Computed values

| Crystal | Symmetry | System | Functional | Remark | Result |
|---|---|---|---|---|---|
| Zr3VS8 | R-3m | - | r²SCAN+rVV10 | - | density of states within about 0.4 eV of the Fermi energy 0.277 states/eV per atom; DOS spin polarization near EF 80.97 %; highest spin moment of any atom 1.152 μB |
| Co-Ga compound Co3Ga4 | No. 166 | - | OFR2 | - | density of states within about 0.4 eV of the Fermi energy 0.718 states/eV per atom |
| Co5Pt2Ni | R3m | - | AM05 | - | density of states within about 0.4 eV of the Fermi energy 1.218 states/eV per atom; DOS spin polarization near EF -62.47 %; highest spin moment of any atom 1.817 μB |
| Zr4AsSe5 | No. 12 | - | r2SCAN | - | density of states within about 0.4 eV of the Fermi energy 0.378 states/eV per atom |
| B2 AlIr | - | - | PBEsol | - | density of states within about 0.4 eV of the Fermi energy 0.361 states/eV per atom |
| tungsten boride (W2B) | No. 140 | Pb atom occupying a W lattice site (Pb_W), 25% Pb doping | revTPSS | - | density of states within about 0.4 eV of the Fermi energy 0.468 states/eV per atom |
| Sr-Au-Zn-Sn compound Sr2AuZn4Sn3 | No. 21 | - | r2SCAN | - | density of states within about 0.4 eV of the Fermi energy 0.305 states/eV per atom |
| Ru2CaS4O2 | No. 5 | - | SOGGA | - | density of states within about 0.4 eV of the Fermi energy 0.634 states/eV per atom |
| lanthanum copper oxide (La4CuO7) | No. 12 | Hf atom occupying a La lattice site (Hf_La) (8-fold site), on 1 of 12 sublattice sites | PBEsol | - | density of states within about 0.4 eV of the Fermi energy 0.096 states/eV per atom |
| Sc6SbAs3S2 | No. 2 | - | HSE06 | - | density of states within about 0.4 eV of the Fermi energy 0.262 states/eV per atom |
| barium strontium indium oxide (Ba2SrInO) | No. 123 | - | HSE03 | - | density of states within about 0.4 eV of the Fermi energy 0.548 states/eV per atom |
| ruthenium rhodium aluminum silicide (RuRhAlSi) | No. 216 | neutral antisite Al on the Si sublattice (Al_Si), 32-atom simulation cell | HISS | - | density of states within about 0.4 eV of the Fermi energy 0.131 states/eV per atom |
| cobalt boride (Co2B) | No. 140 | vanadium atom occupying a Co lattice site, 25% V doping | PBEsol+SOC | - | density of states within about 0.4 eV of the Fermi energy 0.962 states/eV per atom; net magnetic moment of the simulation cell (spin only) 2.576 μB; highest spin moment of any atom 0.914 μB; maximum absolute site-resolved orbital moment m_orb 0.029 μB |
| potassium molybdenum arsenide (K2Mo3As3) | No. 187 | vanadium atom occupying a Mo lattice site (site 2 of 2), on 1 of 12 sublattice sites | r²SCAN+SOC | - | density of states within about 0.4 eV of the Fermi energy 0.461 states/eV per atom |
| Ni6InSn | P-6m2 | neutral B interstitial, 24-atom cell | optB86b-vdW | - | density of states within about 0.4 eV of the Fermi energy 0.739 states/eV per atom |
| Pt-Cu-In compound Pt2CuIn | No. 139 | neutral antisite Cu on the Pt sublattice (Cu_Pt), 32-atom simulation cell | PBEsol | - | density of states within about 0.4 eV of the Fermi energy 0.285 states/eV per atom |
| MgY2Pd3Al4 | P-4m2 | - | rMS-RPBEl | - | density of states within about 0.4 eV of the Fermi energy 0.578 states/eV per atom |
| Fe-Ni compound Fe7Ni | No. 139 | - | r²SCAN+rVV10 | - | density of states within about 0.4 eV of the Fermi energy 0.520 states/eV per atom; DOS spin polarization near EF -50.43 %; highest spin moment of any atom 2.897 μB |
| Ru-Co-Ni compound RuCo2Ni | No. 25 | Al atom occupying a Co lattice site (Al_Co) (next to 6 Co, 2 Ni and 4 Ru), on 1 of 16 sublattice sites | r2SCAN | - | density of states within about 0.4 eV of the Fermi energy 0.910 states/eV per atom; DOS spin polarization near EF -22.54 %; net magnetic moment of the simulation cell (spin only) 39.04 μB; highest spin moment of any atom 2.013 μB |
| hafnium zirconium tin selenide (Hf2ZrSn2Se10) | No. 2 | neutral antisite Zr on the Hf sublattice (Zr_Hf), 30-atom simulation cell | rVV10 | - | density of states within about 0.4 eV of the Fermi energy 0.310 states/eV per atom |
| AlTa4C3 MAX phase | - | Fe atom occupying a Ta lattice site (Fe_Ta) (3-fold site), 12.5% Fe doping | LAK | - | density of states within about 0.4 eV of the Fermi energy 0.253 states/eV per atom |
| Ca-Mg-Y compound CaMg8Y3 | No. 156 | neutral Y vacancy (V_Y) (next to 12 Mg and 4 Y), 36-atom simulation cell | r2SCAN | - | density of states within about 0.4 eV of the Fermi energy 0.837 states/eV per atom |
| cobalt silver antimonide (CoAgSb2) | No. 164 | - | HSE06 | doubtful: the run may have ended in a false, metastable or unconverged electronic or spin state | density of states within about 0.4 eV of the Fermi energy 0.365 states/eV per atom |
| FeCo3Ni8 | P-31m | - | r²SCAN+rVV10 | - | density of states within about 0.4 eV of the Fermi energy 0.918 states/eV per atom; DOS spin polarization near EF -69.12 %; highest spin moment of any atom 3.091 μB |
| hafnium germanide (Hf2Ge) | No. 140 | Sr atom occupying a Hf lattice site (Sr_Hf), on 1 of 16 sublattice sites | r2SCAN | - | density of states within about 0.4 eV of the Fermi energy 0.536 states/eV per atom |
| barium strontium tantalum oxide (Ba2SrTaO6) | No. 14 | K atom occupying a Sr lattice site (K_Sr), on 1 of 4 sublattice sites | MS-B86bl | - | density of states within about 0.4 eV of the Fermi energy 1.034 states/eV per atom |
| γ′-Co3Ta | - | Au atom occupying a Co lattice site (Au_Co), on 1 of 24 sublattice sites | vdW-DF3-opt1 | - | density of states within about 0.4 eV of the Fermi energy 1.069 states/eV per atom |
| In3AgAuPdY3 | No. 143 | neutral N at an interstitial site (N_i), 27-atom simulation cell | r²SCAN+D3(BJ) | - | density of states within about 0.4 eV of the Fermi energy 0.390 states/eV per atom |
| Y-Pd-Cu-Ga compound Y2Pd4CuGa3 | No. 21 | Li atom occupying a Pd lattice site (Li_Pd) (site 2 of 3), on 1 of 12 sublattice sites | HSEsol | - | density of states within about 0.4 eV of the Fermi energy 0.414 states/eV per atom |
| Zr-Ni-Bi compound Zr4NiBi2 | No. 140 | - | r²SCAN+rVV10 | - | density of states within about 0.4 eV of the Fermi energy 0.906 states/eV per atom |
| Pd-Cd-In compound Pd2Cd3In3 | No. 38 | - | N12 | doubtful: it relaxed to a cell whose proportions differ from the given one's by over 8% | density of states within about 0.4 eV of the Fermi energy 0.309 states/eV per atom; mixing enthalpy with respect to Cmcm PdIn3 and Cmcm PdCd3 -27.32 meV atom⁻¹ |
| Ru-Cu-Zn compound RuCuZn2 | No. 12 | - | BEEF-vdW | - | density of states within about 0.4 eV of the Fermi energy 0.555 states/eV per atom |